{"formula": "SiOCH model surface of methylated a-SiO2 (2.8 Si-CH3/nm², 1.4 OH/nm²)", "case": "HfI4 adsorbed, 1.45 nm² surface unit cell", "xc": "HSE06-D3(BJ)//r2SCAN+rVV10", "remark": "not checked against measurements; one patch of a glass that a learned potential made; the slab may have a lower form", "molecular adsorption energy (negative if bound) [eV]": -1.27}
{"formula": "bare W(110) slab", "case": "SiH2I2 adsorbed on a full inhibitor layer of (dimethylamino)trimethylsilane (bound by SiMe3(NMe2) → SiC5H14N* + ½ H2; 2.0 per nm²), less one molecule per cell,, 1.48 nm² surface unit cell", "xc": "rev-vdW-DF2//r2SCAN+rVV10", "remark": "not checked against measurements", "molecular adsorption energy (negative if bound) [eV]": -3.22}
{"formula": "a-Si3N4 with 4.3 NH2/nm² and 4.3 NH/nm²", "case": "(cyclopentadienyl)tris(dimethylamido)hafnium adsorbed on a full inhibitor layer of pivalic acid (bound by tBuCOOH + NH2* → C5H9O2* + NH3; 3.4 per nm²), 1.16 nm² surface unit cell", "xc": "r2SCAN+rVV10", "remark": "not checked against measurements; one patch of a glass that a learned potential made; the slab has a lower form", "molecular adsorption energy (negative if bound) [eV]": -0.75}
{"formula": "amorphous HfO2 with 6.7 OH/nm²", "case": "bis(ethylcyclopentadienyl)ruthenium adsorbed on a full inhibitor layer of acetic acid (bound by AcOH + OH* → C2H3O2* + H2O; 6.7 per nm²), less one molecule per cell,, 1.19 nm² surface unit cell", "xc": "optB88-vdW//r2SCAN+rVV10", "remark": "not checked against measurements; one patch of a glass that a learned potential made", "molecular adsorption energy (negative if bound) [eV]": -0.86}